{"formula": "one Sr atom on free-standing monolayer 1H-WS2 with a vacancy of one W and three of its S neighbours (cut from the upper face)", "case": "where it lands from above, in a periodic sheet of 77 atoms", "xc": "r²SCAN+rVV10", "HOMO level, with the atom-side vacuum level as zero [eV]": -4.45, "LUMO energy relative to the vacuum level on the atom's side [eV]": -3.92}